Computed values

At the r2SCAN on HSE06 geometries level, a Co atom occupying a Ti lattice site in rutile TiO2 in P4_2/mnm (charge +1, spin 1, about C1 symmetry, nucleus: Co with 6 O at 1.81 to 1.92 Å, part of the defect, 1.81 Å from the atom with the most spin) (remark: transition-metal guests' couplings missed their lab check; this charge is never the stable one; the orbital term is left out, and may be large; in a test radical the isotropic part was over 25% off the all-electron value) shows a one-third of the trace of the ⁵⁹Co hyperfine tensor of -74.9 MHz and a ⁵⁹Co dipolar hyperfine term A_dip (A_∥ = A_iso + 2A_dip) of -38.2 MHz. According to r2SCAN on HSE06 geometries, a Co atom occupying a Sn lattice site in rutile SnO2 (charge +1, spin 1, about C2v symmetry, nucleus: Co with 6 O at 1.81 to 1.99 Å, part of the defect and with the most spin) (remark: transition-metal guests' couplings missed their lab check; the ground state is unsure; the orbital term is left out, and may be large; in a test radical the isotropic part was over 25% off the all-electron value) has a one-third of the trace of the ⁵⁹Co hyperfine tensor of -66.9 MHz and a ⁵⁹Co dipolar hyperfine term A_dip (A_∥ = A_iso + 2A_dip) of -50.2 MHz.